Computed values

Calculations on a surface Ta atom (bonded to 10 Ta, and to 2 O of the adsorbate; 0.1 Å above the adsorbate-free surface's top heavy atom) beside reacted H2O2 (split into 2 × OH (on Ta)) on clean Ta(110) (coverage 0.81 per nm²) with PBEsol ΔSCF on r2SCAN+rVV10 geometries (remark: other products may be lower) yield a binding energy of the Ta 4f7/2 photoemission line (zero at the Fermi level, calibrated using one measured line) of 22.33 eV and a Ta 4f7/2 binding energy shift relative to the substrate peak of 0.76 eV.